Simulation summary

rev-vdW-DF2 predicts that an ordered monolayer of the phosphonic acid C12H11O3P (R-PO(OH)2 → RPO3H* + ½ H2, R = biphenyl-4-yl) on clean platinum (111) surface (remark: not checked against measurements; a small difference, which magnifies errors) has a reaction energy per added molecule (on going from 3.75 to 4.28 per nm², negative if favourable) of -1.4 eV.